First-principles data

Ag1 O1 Se1 Y1 (11-20) [R-3m, rhombohedral] (9.9 Å thick film) was studied in SevenNet-l3i5 (machine-learned potential), where its surface energy equals 0.45 J/m2. Al2 Ir2 La1 (100) [P4/nmm, tetragonal] (10.7 Å thick film) was studied in DFT-r2SCAN, where its surface energy equals 1.65 J/m2. Within DFT-r2SCAN, Au1 Ca3 Pt2 (100) [Cmmm, orthorhombic] (7.4 Å thick film) is found to have a surface energy of 0.77 J/m2. Ga2 Sr1 Zn1 (110) [Cmcm, orthorhombic] (8.5 Å thick film) was studied in DFT-HSE06 (remark: doubtful: it includes the strain energy of another functional's geometry), where its surface energy equals 0.71 J/m2. Co2 Ni1 Pd1 (11-20) [P-6m2, hexagonal] (5.1 Å thick film) was studied in DFT-PBEsol, where its surface energy equals 2.30 J/m2. Within MACE-MPA-0 (machine-learned potential), the (010) surface of K2AuAgO4 [Amm2] (4.3 Å film) is found to have a surface energy of 0.22 J/m2. Mo1 Rh1 Zr6 (100) [I4/mmm, tetragonal] (9.3 Å thick film) was studied in r²SCAN+D3(BJ)-ATM, where its surface energy equals 1.85 J/m2. Within DFT-HSE06, Ni3 P1 (001) [Cmcm, orthorhombic] (16.4 Å thick film) (remark: doubtful: it includes the strain energy of another functional's geometry) is found to have a surface energy of 2.00 J/m2. Al4 Ga1 N5 (110) [I4/m, tetragonal] (13.7 Å thick film) was studied in vdW-DF3-opt2 (remark: doubtful: it includes the strain energy of another functional's geometry), where its surface energy equals 2.46 J/m2. C2 Mo1 Ta1 V1 (11-20) [R3m, rhombohedral] (6.0 Å thick film) was studied in DFT-PBEsol, where its surface energy equals 3.41 J/m2. N3 W1 Y1 (010) [C2/m, monoclinic] (3.6 Å thick film) was studied in DFT-r2SCAN, where its surface energy equals 1.20 J/m2. Within DFT-HSE06, the (010) surface of Sc2InN3 [Pmmn] (6.8 Å film) is found to have a surface energy of 1.13 J/m2. Pt1 Si2 (110) [Pnnm, orthorhombic] (12.3 Å thick film) was studied in WC (remark: doubtful: it includes the strain energy of another functional's geometry), where its surface energy equals 1.38 J/m2. Ga1 Na1 O2 (010) [Pna2_1, orthorhombic] (7.2 Å thick film) was studied in PBEsol+D3 (remark: doubtful: it includes the strain energy of another functional's geometry), where its surface energy equals 1.40 J/m2. Within DFT-HSE06, Ir5 Rh4 (100) [I4/mmm, tetragonal] (16.1 Å thick film) (remark: doubtful: it includes the strain energy of another functional's geometry) is found to have a surface energy of 2.86 J/m2. Fe3 Sb2 Ti2 (11-20) [R3m, rhombohedral] (6.3 Å thick film) was studied in DFT-r2SCAN, where its surface energy equals 1.98 J/m2. Au1 Ga3 Ge2 La3 (10-10) [P-62m, hexagonal] (18.9 Å thick film) was studied in DFT-r2SCAN, where its surface energy equals 0.76 J/m2. Within DFT-HSE06, Hf2 Mg3 N6 Ta1 (100) [C2/m, monoclinic] (6.6 Å thick film) (remark: doubtful: it includes the strain energy of another functional's geometry) is found to have a surface energy of 1.28 J/m2. Within DFT-PBEsol, the (110) surface of MgAuSb [F-43m] (6.8 Å film) is found to have a surface energy of 0.74 J/m2. Mo1 N2 Zn1 (11-20) [P6_3mc, hexagonal] (7.2 Å thick film) was studied in optB88-vdW (remark: doubtful: it includes the strain energy of another functional's geometry), where its surface energy equals 2.70 J/m2. Au1 C2 Hf4 Zn1 (11-20) [P-6m2, hexagonal] (4.9 Å thick film) was studied in DFT-r2SCAN, where its surface energy equals 2.20 J/m2. Within r²SCAN+D3(BJ)+SOC, the (110) surface of SrAsH [P21/m] (9.5 Å film) (remark: doubtful: it includes the strain energy of another functional's geometry) is found to have a surface energy of 0.48 J/m2. Within SevenNet-0 (machine-learned potential), Co1 Mg1 O6 Y2 (11-20) [R-3, rhombohedral] (10.8 Å thick film) is found to have a surface energy of 0.77 J/m2. Within TM, Mg1 S2 Zn1 (110) [I-42d, tetragonal] (9.8 Å thick film) (remark: doubtful: it includes the strain energy of another functional's geometry) is found to have a surface energy of 0.63 J/m2. Within vdW-DF-cx, Co1 Fe1 Pt2 (010) [Cm, monoclinic] (8.0 Å thick film) (remark: doubtful: it includes the strain energy of another functional's geometry) is found to have a surface energy of 2.74 J/m2. Within DFT-PBEsol, the (11-20) surface of CaNbB4 [P6/mmm] (9.3 Å film) is found to have a surface energy of 2.78 J/m2. Li1 Na1 Se2 Zn1 (110) [C2/m, monoclinic] (11.4 Å thick film) was studied in DFT-r2SCAN, where its surface energy equals 0.51 J/m2. Cd2 Hg1 Te3 (010) [Cmc2_1, orthorhombic] (11.9 Å thick film) was studied in SevenNet-0+D3(BJ) (machine-learned potential), where its surface energy equals 0.28 J/m2. La5 P1 Se4 (110) [I4/mmm, tetragonal] (9.0 Å thick film) was studied in r²SCAN+rVV10, where its surface energy equals 0.73 J/m2. Within DFT-PBEsol, the (100) surface of LaNiCuAl2 [P4/nmm] (10.6 Å film) is found to have a surface energy of 1.40 J/m2. Within DFT-r2SCAN, Cu5 Ta1 (110) [P4/mmm, tetragonal] (3.8 Å thick film) is found to have a surface energy of 1.93 J/m2. C1 Ga1 Ti2 (11-20) [R-3m, rhombohedral] (7.6 Å thick film) was studied in MS1 (remark: doubtful: it includes the strain energy of another functional's geometry), where its surface energy equals 2.55 J/m2.